Calculated properties

DFT (r2SCAN) gives orthorhombic Pr$_2$S$_5$Zr [Pnma, no. 62] an electron effective mass of 0.66 electron masses. DFT (r2SCAN) predicts that monoclinic CrGa$_2$InS$_6$ [C2/c, no. 15] has an electron effective mass of 2.10 electron masses. r2SCAN+U gives cubic F$_{12}$K$_4$Mg$_3$Mn [Im-3m, no. 229] an electron effective mass of 0.54 electron masses. DFT (r2SCAN) gives monoclinic Li$_3$Se$_6$Sn$_2$U [C2/m, no. 12] an electron effective mass of 7.30 electron masses. DFT (r2SCAN) gives B$_7$FO$_{13}$Zn$_3$ boracite an electron effective mass of 0.69 electron masses. r2SCAN+rVV10 gives monoclinic CeK$_2$PuS$_4$ [P2/m, no. 10] an electron effective mass of 11.00 electron masses. r2SCAN+rVV10 predicts that tetragonal CdNa$_2$S$_4$Sn [I-4, no. 82] has an electron effective mass of 0.34 electron masses. r2SCAN+rVV10 predicts that orthorhombic AgKS$_3$Th [Cmcm, no. 63] has an electron effective mass of 1.40 electron masses. r2SCAN+rVV10 gives monoclinic CsSe$_3$SnTl [C2/m, no. 12] an electron effective mass of 0.97 electron masses. r2SCAN+rVV10 predicts that Cr2SeSCl2 [Pmm2] has an electron effective mass of 0.50 electron masses. DFT (r2SCAN) predicts that orthorhombic N$_5$NpTa$_2$ [Cmcm, no. 63] has an electron effective mass of 3.60 electron masses. DFT (r2SCAN) gives monoclinic CrLi$_2$S$_6$Ti$_2$ [C2/m, no. 12] an electron effective mass of 1.60 electron masses. DFT (r2SCAN) predicts that orthorhombic Gd$_2$O$_4$Sr [Pnma, no. 62] has an electron effective mass of 1.10 electron masses. DFT (r2SCAN) predicts that monoclinic CuF$_6$Ir [C2/c, no. 15] has an electron effective mass of 4.70 electron masses. DFT (r2SCAN) gives Li2HgP4O12 [P21/c] an electron effective mass of 1.10 electron masses. DFT (r2SCAN) predicts that monoclinic AgB$_2$O$_6$Sr$_2$ [C2/m, no. 12] has an electron effective mass of 1.20 electron masses. DFT (r2SCAN) predicts that SrS [Pm-3m] has an electron effective mass of 0.45 electron masses. DFT (r2SCAN) gives tetragonal CuMnRbS$_2$ [I-4m2, no. 119] an electron effective mass of 0.91 electron masses. r2SCAN+rVV10 predicts that trigonal HgP$_2$ [P-3m1, no. 164] has an electron effective mass of 0.12 electron masses. DFT (r2SCAN) predicts that Ba2Mn2S5 [C2/m] has an electron effective mass of 2.10 electron masses. r2SCAN+rVV10 gives Rb2BiPuS4 [P2/m] an electron effective mass of 37.00 electron masses. r2SCAN+rVV10 gives C4H5LiO6 [P21] an electron effective mass of 5.30 electron masses. r2SCAN+rVV10 predicts that triclinic C$_{30}$H$_{44}$P$_2$PtS$_2$ [P-1, no. 2] has an electron effective mass of 4.60 electron masses. r2SCAN+rVV10 predicts that monoclinic C$_8$H$_{17}$N$_3$O$_4$ [P2$_1$, no. 4] has an electron effective mass of 7.90 electron masses.